DFT results

SnCd3Se2Te2 (space group Pm, no. 6)
functional: SevenNet-0 (machine-learned potential)
remark: doubtful: it includes the strain energy of another functional's geometry
formation enthalpy: -0.39 eV/atom

TaNbCo6 (space group P-6m2, no. 187), +2.4% uniaxial strain along [0001], other dimensions held
functional: DFT-PBEsol
average nearest-neighbor distance: 2.452 angstrom
smallest first-neighbour distance of tantalum: 2.550 angstrom
d_max from Ta to its first coordination shell: 2.605 angstrom

ZrPtS2Se2, atomically thin sheet, +1.6% biaxial strain in its plane
functional: HSE06@PBE
theoretical band gap E_g: 1.33 eV

Zn2PtGa (space group F-43m, no. 216)
functional: vdW-DF-cx
theoretical band gap E_g: 0.00 eV

WGeSi (space group Pmc2_1, no. 26)
functional: DFT-PBE
remark: doubtful: it includes the strain energy of another functional's geometry
formation enthalpy: -0.12 eV/atom

fcc Ir
functional: DFT (LDA)
K_0: 407 GPa
measured: bulk modulus 357 GPa

Ga4PAs3 (space group I-42m, no. 121), -4.5% biaxial strain in the (001) plane, other dimensions held
functional: TASK
electron band mass: 0.42 m0
measured: GaP0.25As0.75 (alloy, F-43m): electron mass 0.15 m_e (5.7e+18 carriers per cm³, 300 K, n-type, reflectivity and Faraday rotation)

Mo3VTe8 (space group P-6m2, no. 187), -3% biaxial strain in the (0001) plane
functional: DFT (LDA)
maximum site-projected spin moment: 0.768 Bohr magnetons